Calculated properties

ordered YTe0.2S0.8 [C2/m, #12] by r2SCAN -> cell volume per atom 22.7 Å³/atom
chalcopyrite In0.5Ga0.5Sb by r2SCAN+rVV10 -> cell volume per atom 31.4 Å³/atom
Ti2Co2Sn [Cmmm, #65] by r2SCAN -> cell volume per atom 15.5 Å³/atom
K3Cu3Ta2S8 [C2/c] by r2SCAN+rVV10 -> cell volume per atom 24.4 Å³/atom
La4PdAg [P4/mcc, #124] by r2SCAN -> cell volume per atom 30.6 Å³/atom
Na3PaNb2N6 [C2/m] by r2SCAN -> cell volume per atom 13.1 Å³/atom
Zr4AuC2P [P-6m2, #187] by r2SCAN -> cell volume per atom 16.4 Å³/atom
Ca5CuIn4 [P4/mmm, #123] by r2SCAN -> cell volume per atom 27.1 Å³/atom